Computed values

With GGA-PBEsol, we obtain for a (100) slab of Cs₂TeCl₄Br₂ (I4/mmm) (15.1 Å thick film) an E_surf of 0.08 J m-2.

Calculations on a neutral germanium vacancy defect (site 2 of 5) in Sn₃Ge₅Se₅Te₃ (Pm) (32-atom simulation cell, with respect to the elemental phases) with PET-MAD-S 1.6 (machine-learned potential) (remark: doubtful: it includes the strain energy of another functional's geometry) yield a formation energy E_f of 0.81 eV.

Calculations on a 2D sheet of Hf₃Ti₂S₂Se₈ (C2/m) (2L) with r²SCAN+D3(BJ) yield a cleavage energy Ecl of 0.38 J m-2.

With r²SCAN+rVV10, we obtain for a 2D sheet of Bi₃SbGa₂Te₉ (Cm) (1L) a mean distance to the closest neighbouring atom of 2.852 angstrom, a vertical distance between the top and bottom atoms of 8.005 angstrom, an a of 4.246 angstrom and a unit-cell edge length b of 21.99 angstrom.

Calculations on molybdenum on the tantalum site in TaPt₆Ga (P4/mmm) (1 out of 4) with optB88-vdW yield an electronic density of states near the Fermi level (within about 0.4 eV) of 0.484 states/eV per atom, a spin polarization near the Fermi level of 11.56 %, a net μ_spin per cell of 1.256 Bohr magnetons and a maximum atom-resolved spin moment of 0.841 Bohr magnetons.

Calculations on a (110) slab of Ti₃In (Fm3̄m) (6.9 Å thick film) with r2SCAN meta-GGA (remark: doubtful: the cell's symmetry or starting geometry may have kept it from a lower structure) yield a work function Φ of 4.09 eV.

With HLE16, we obtain for CdZn4Te5 (Cm) a calculated widest band gap in the vicinity of the Fermi level of 1.926 eV and a calculated HOMO-LUMO gap of 1.926 eV.

Calculations on Y2Ni4AlGe3 (P-4m2) with N12 yield an electronic density of states near the Fermi level (within about 0.4 eV) of 0.611 states/eV per atom.